When the (Na_Zn + V_O) complex in wurtzite zinc(II) oxide (P6₃mc, hexagonal) (charge 0, spin 1/2, about Cs symmetry, nucleus: Na with 3 O at 2.16 to 2.18 Å, part of the defect, 3.27 Å from the atom with the most spin) is calculated with HSE06 hybrid DFT (remark: this charge is never the stable one; the isotropic part lacks core polarization), the ²³Na A-tensor eigenvalue with the smallest absolute value is 42.6 MHz, the principal ²³Na hyperfine coupling constant (intermediate in magnitude) is 42.7 MHz and the ²³Na A-tensor eigenvalue with the largest absolute value is 58.6 MHz. We ran HSE06 hybrid DFT on the (C_Si + Naᵢ) complex in α-quartz silicon dioxide (P3₂21, trigonal) (charge 0, spin 1/2, about C1 symmetry, nucleus: Na with 6 O at 2.10 to 2.77 Å, part of the defect, 2.91 Å from the atom with the most spin) (remark: the isotropic part lacks core polarization) and found that its ²³Na A-tensor eigenvalue with the smallest absolute value is 8.61 MHz, its principal ²³Na hyperfine coupling constant (intermediate in magnitude) is 8.90 MHz and its ²³Na A-tensor eigenvalue with the largest absolute value is 11.2 MHz.